DFT results

Compound, Space group, Method, Cell volume per atom [Å³/atom]
WPt4Ag3, I4/mmm, r2SCAN+rVV10, 16